{"formula": "Si(001)-(2×1):Cl at an in-plane strain of +1.5%", "case": "reaction Ge (second layer) + Si (top layer) → Ge (top layer) + Si (second layer) (direct exchange between the top two layers; the two bonded atoms swap places directly, with no adatom or vacancy to help), in-plane supercell area 2.44 nm²", "xc": "transition-state theory on RPBE//r²SCAN+rVV10", "remark": "not checked against measurements", "log10 of the rate constant of crossing the barrier in s⁻¹ (400 °C)": -11.0, "log10 of the rate constant of crossing the barrier in s⁻¹ (600 °C)": -5.3, "log10 of the rate constant of crossing the barrier in s⁻¹ (800 °C)": -1.8, "log10 of the rate constant of crossing the barrier in s⁻¹ (1000 °C)": 0.7}
{"formula": "low-cristobalite SiO2(101) with 4.9 single silanol groups per square nanometre", "case": "reaction O-SiPh(OMe)2* + H2O + H2O → O-SiPh(OH)(OMe)* + MeOH + H2O (co-reactant's ligand exchange; following O-H* + SiPh(OMe)3 → O-SiPh(OMe)2* + MeOH; the grafted Si is bonded to one O of the surface), in-plane supercell area 1.63 nm²", "xc": "transition-state theory on ωB97M-V//r²SCAN+rVV10", "remark": "r2SCAN+rVV10 missed its lab check on barriers; a higher saddle may lie on the way; the products lie above the transition state", "log10 of the rate constant of crossing the barrier in s⁻¹ (from the adsorbed state, 100 °C)": -5.1, "log10 of the rate constant of crossing the barrier in s⁻¹ (from the adsorbed state, 200 °C)": -1.7, "log10 of the rate constant of crossing the barrier in s⁻¹ (from the adsorbed state, 300 °C)": 0.6, "log10 of the rate constant of crossing the barrier in s⁻¹ (from the adsorbed state, 400 °C)": 2.2}
{"formula": "2×1-reconstructed Si(100) with each dimer atom terminated by one H", "case": "reaction Si-H* + BCl3 → Si-BCl2* + HCl (ligand exchange on a hydrogen-ended surface), in-plane supercell area 1.18 nm²", "xc": "transition-state theory on ωB97M-V//r²SCAN+rVV10 with a CCSD(T) cluster correction", "remark": "not checked against measurements", "log10 of the rate constant of crossing the barrier in s⁻¹ (from the adsorbed state, 300 °C)": -2.4, "log10 of the rate constant of crossing the barrier in s⁻¹ (from the adsorbed state, 400 °C)": -0.2}
{"formula": "otherwise bare Ge(001)-(2×1)", "case": "reaction PH2* → PH* + H* (decomposition of an adsorbed fragment; the group's H moves to a surface Ge atom that is two bonds from its site, and its P atom bonds to a surface Ge atom that is two bonds from its site) at the two atoms of one dimer (Ge-PH2 and Ge-H), in-plane supercell area 2.56 nm²", "xc": "transition-state theory on HSE06-D3(BJ)//r²SCAN+rVV10", "remark": "r2SCAN+rVV10 missed its lab check on barriers; a bare dimer is flat rather than buckled in some state; a spin crossing wasn't calculated", "log10 of the rate constant of crossing the barrier in s⁻¹ (300 °C)": 1.2, "log10 of the rate constant of crossing the barrier in s⁻¹ (400 °C)": 2.9, "log10 of the rate constant of crossing the barrier in s⁻¹ (500 °C)": 4.2}
{"formula": "hydroxylated α-Al2O3(0001), with 15.3 bridging OH per nm²", "case": "reaction O-HfCl3* + H2O → O-HfCl2(OH)* + HCl (co-reactant's ligand exchange; following O-H* + HfCl4 → O-HfCl3* + HCl; the grafted Hf is bonded to one O and two OH of the surface), 1.37 nm² cell", "xc": "transition-state theory on RPBE//r²SCAN+rVV10", "remark": "r2SCAN+rVV10 missed its lab check on barriers; the products lie above the transition state", "log10 of the rate constant of crossing the barrier in s⁻¹ (from the adsorbed state, 300 °C)": 9.1, "log10 of the rate constant of crossing the barrier in s⁻¹ (from the adsorbed state, 400 °C)": 9.8}
{"formula": "clean 2×1-reconstructed Si(001) surface with one C atom at the nearest like surface site to which the reaction site is not bonded", "case": "reaction SiH3CH3(g) → SiH2CH3* + H* (dissociative adsorption) at the two atoms of one dimer (bare Si and bare Si), in-plane supercell area 2.36 nm²", "xc": "transition-state theory on HSE06-D3(BJ)//r²SCAN+rVV10", "remark": "r2SCAN+rVV10 missed its lab check on barriers", "log10 of the rate constant of crossing the barrier in s⁻¹ (from the adsorbed state, 800 °C)": 11.0, "log10 of the rate constant of crossing the barrier in s⁻¹ (from the adsorbed state, 1000 °C)": 11.2}
{"formula": "β-Si3N4(0001) with 6.0 OH and 6.0 NH per nm²", "case": "etch step (*N)2(*NH)SiF + HF(g) + HF(g) → (*N)2SiF2···*NH2 + HF(g) (HF adding across the Si-N back bond (to *NH), with a second HF as the proton's relay), 1.50 nm² cell", "xc": "transition-state theory on HSE06-D3(BJ)//r²SCAN+rVV10 with a ωB97M-V cluster correction", "remark": "r2SCAN+rVV10 missed its lab check on barriers; a higher saddle may lie on the way; the products lie above the transition state; the surface is metastable, as it has a lower form", "log10 of the rate constant of crossing the barrier in s⁻¹ (from the adsorbed state, 25 °C)": -2.6, "log10 of the rate constant of crossing the barrier in s⁻¹ (from the adsorbed state, 250 °C)": 3.4, "log10 of the rate constant of crossing the barrier in s⁻¹ (from the adsorbed state, 600 °C)": 6.5}
{"formula": "otherwise clean GaN(10-10), with one In atom in the nearest like top site that isn't bonded to the site", "case": "reaction H* + H* → H2(g) (recombinative desorption) at two bonded surface atoms (Ga-H and N-H), in-plane supercell area 1.32 nm²", "xc": "transition-state theory on HSE06-D3(BJ)//r²SCAN+rVV10", "remark": "r2SCAN+rVV10 missed its lab check on barriers", "log10 of the rate constant of crossing the barrier in s⁻¹ (700 °C)": 1.0, "log10 of the rate constant of crossing the barrier in s⁻¹ (900 °C)": 3.1, "log10 of the rate constant of crossing the barrier in s⁻¹ (1100 °C)": 4.7}
{"formula": "clean 2×1-reconstructed Si(001) surface with one As atom at the nearest like surface site to which the reaction site is not bonded", "case": "reaction SiH4(g) → SiH3* + H* (dissociative adsorption) at the two atoms of one dimer (bare Si and bare Si), in-plane supercell area 2.36 nm²", "xc": "transition-state theory on HSE06-D3(BJ)//r²SCAN+rVV10", "remark": "r2SCAN+rVV10 missed its lab check on barriers", "log10 of the rate constant of crossing the barrier in s⁻¹ (from the adsorbed state, 800 °C)": 10.5, "log10 of the rate constant of crossing the barrier in s⁻¹ (from the adsorbed state, 1000 °C)": 10.8}